ordered Sn0.5Ge0.5O2 in P2_1/m by rigid-ion Morse (force field) (remark: doubtful) → average volume per atom 11.7 A^3/atom